First-principles data

gaseous Cr(CO)6; PBE0-D3(BJ); Cr-C distance (centre to ligand): 1.891 Å; intrinsic atomic orbital charge on the central Cr: 0.31 e; Bader charge on the central Cr: 1.17 e
reaction Pt(CH3)2(cod)(g) + SiH3CH3(g) → PtSi(s) + 11/2 C2H2(g) + 13/2 H2(g), cod: 1,5-cyclooctadiene; optB88-vdW//rev-vdW-DF2 (remark: this method missed its lab check, putting depositions too far uphill); electronic reaction energy: 12.90 eV; reaction free energy with each gas at 1 bar (200 °C): 4.55 eV; reaction free energy with each gas at 1 bar (300 °C): 3.13 eV; reaction free energy with each gas at 1 bar (400 °C): 1.68 eV
baddeleyite (ZrO2), Cl dopant on an O site (Cl_O), charge 0, spin 1/2, on the O site with 3 Zr at a mean 2.09 Å, about C1 symmetry, nucleus: Cl with 3 Zr at 2.44 to 2.60 Å and 3 O at 2.64 to 2.71 Å, part of the defect, 2.44 Å from the atom with the most spin; HSE06 hybrid DFT; quadrupole coupling eQVzz/h of ³⁵Cl: 10.1 MHz; field-gradient asymmetry η: 0.87; net spin on the atom (in its Voronoi cell): 0.015 electrons; net p spin on the atom (in its PAW sphere): -0.003 electrons; net d spin on the atom (in its PAW sphere): 0.004 electrons
the gas-phase dissociation Ir(CO)(N2) → Ir(N2) + CO; CCSD(T)//ωB97X-D3(BJ) (remark: not checked against measurements); bond dissociation energy at 0 K: 2.82 eV
subsurface interstitial N under the ferromagnetic Co(0001) surface, 2.1 N atoms/nm², most stable site up to 2.15 Å deep; r2SCAN+rVV10 on rescaled rev-vdW-DF2 geometries (remark: the same calculation in rev-vdW-DF2 missed its lab check on pure metals); absorption energy (N taken from gaseous NH3 minus 3/2 H2, negative if exothermic): 1.81 eV; energy relative to N on the surface: 0.96 eV
Ga-Zn-O in the amorphous phase (Ga:Zn at. ratio 5:1), O atom (bonded to 3 Ga; 3.08 Å from the defect) at an O vacancy holding one H (charge +1; as H on metal; the missing O was bonded to 3 Ga; nearest metals Ga at 1.8 Å, Ga at 2.2 Å, Ga at 2.4 Å, Ga at 3.3 Å and Ga at 3.5 Å); r2SCAN meta-GGA (remark: such values missed their lab check; a learned potential made the glass); quadrupole coupling C_Q of ¹⁷O: 6.34 MHz; field-gradient asymmetry η: 0.18
gas-phase reaction LaCl3(NHMe2) → LaCl3 + HNMe2; a collision-limit estimate on CCSD(T)//PBE0-D3(BJ) (remark: not checked against measurements); log10 of an upper bound on the high-pressure rate constant in s⁻¹ (200 °C): 2.8; log10 of an upper bound on the high-pressure rate constant in s⁻¹ (300 °C): 5.6; log10 of an upper bound on the high-pressure rate constant in s⁻¹ (400 °C): 7.5
an isolated pair of neutral Zr atoms, lowest electronic state found, relative to the separate atoms; scalar-relativistic ωB97M-V (remark: not checked against measurements); interaction energy (0.3 Å apart): 9826.1 eV; interaction energy (0.4 Å apart): 4670.1 eV; interaction energy (0.45 Å apart): 3344.8 eV; interaction energy (0.5 Å apart): 2386.0 eV; interaction energy (0.6 Å apart): 1313.0 eV; interaction energy (0.7 Å apart): 787.6 eV